Computed values

Crystal	Symmetry	Method	Volume [Å³/atom]
CuZnSi₄O₁₀	P4/ncc	r2SCAN meta-GGA	12